Computed values

Compound  Symmetry  Case  Theory  Remark  Result
tetragonal ordered Ga$_{0.5}$Al$_{0.5}$Sb  P-4m2  Cl-for-Sb substitution (Cl$_{\mathrm{Sb}}$), ordered phase of the alloy  G₀W₀@r2SCAN + r2SCAN+rVV10 relaxation energies  spin-orbit coupling matters here, and is left out; a charge may not be stable; not converged with the cell's size; not checked against measurements  ε(0/−) − E$_{v}$ 1.13 eV
a single Nb adatom on bare AlN(10-10)  -  -  transition-state theory on r2SCAN+rVV10  this method missed its lab check on barriers; assumes that the spin changes freely along the path; functionals disagree on its spin  rate constant k$_{hop}$(25 °C) per path, second easiest direction 1.4e-24 s⁻¹; rate constant k$_{hop}$(100 °C) per path, second easiest direction 3.9e-17 s⁻¹; rate constant k$_{hop}$(250 °C) per path, second easiest direction 1.2e-08 s⁻¹; rate constant k$_{hop}$(400 °C) per path, second easiest direction 0.00062 s⁻¹
α-quartz silica  P3$_{2}$21  Zr-O pair (Zr$_{\mathrm{Si}}$–O$_{\mathrm{i}}$), charge +1, spin 1/2, about C1 symmetry, nucleus: O with 1 O at 1.31 Å and 1 Si at 1.71 Å, 1.31 Å from the atom with the most spin  hybrid DFT (HSE06)  -  integrated p spin density inside the atomic PAW sphere 0.263 electrons
second transition state in the aqueous cleavage of the Ge-O bond of Ge(OH)3-OSiH3 (a cluster model of SiGe's oxide) by OH⁻  -  1 further explicit water, etchant at 1 mol/L, associative path; at this point: Ge-O breaks  B3LYP-D4/C-PCM  -  Ge-O bond distance (bond to the leaving group) 2.576 Å; imaginary-mode frequency ν$_{i}$ (magnitude) 94 1/cm
C$_{6}$H$_{6}$-precovered Mo(321) (1.2 C$_{6}$H$_{6}$ per nm²) with adsorbed N$_{2}$H$_{4}$  -  surface cell area 1.67 nm²  optB88-vdW//rev-vdW-DF2  the same calculation in rev-vdW-DF2 missed its lab check on clean surfaces  ΔE$_{ads}$ (negative for stable adsorption) -1.74 eV
rutile germanium dioxide  P4$_{2}$/mnm  Si-vacancy pair (Si$_{\mathrm{Ge}}$–V$_{\mathrm{Ge}}$), charge -2, spin 1, about C1 symmetry, nucleus: O with 1 Si at 1.80 Å and 2 Ge at 1.90 to 1.96 Å, 6.33 Å from the atom with the most spin  DD-PBE0 on HSE06 geometries  -  isotropic part of the ¹⁷O hyperfine tensor -13.8 MHz; ¹⁷O dipolar hyperfine coupling T (A∥ = a$_{iso}$ + 2T) -9.97 MHz; electric quadrupole interaction constant eQV_zz/h of O-17 6.09 MHz; spin-up minus spin-down electron count in the atom's Voronoi cell 0.109 electrons
an extra Mo atom in hydrogenated amorphous silicon nitride (SiN:H) with 20% H  -  charge 0, mean over cells  DFT (r2SCAN)  the glass is a bond-switching model  Q$_{Bader}$(Mo) at the saddle point of the migration path 0.92 e; net spin moment at the transition state of migration 1 μB; nearest-neighbour distance of Mo at the migration saddle point 1.75 Å; network deformation energy of the glass in the activated state of the diffusion hop 5.68 eV
gas-phase oxidative addition Rh(EtCp)(CO) + H2O → RhH(EtCp)(OH)(CO)  -  -  ωB97M-V//ωB97X-D3(BJ)  this method missed its lab check on activation energies  activation enthalpy ΔH‡ at 298 K for the singlet pathway from isolated reactants 17.8 kJ/mol